Simulation summary

At the rev-vdW-DF2 level, the reaction MoH2Cp2* → MoH2(Cp)* + (Cp)* on Mo(321) (remark: this method missed its lab check; the saddle has no imaginary mode on a rigid slab; it probably has a faster way to split) shows an activation barrier from the adsorbed reactant of 0.01 eV and an energy of the transition state relative to the gas-phase reactant of -4.54 eV.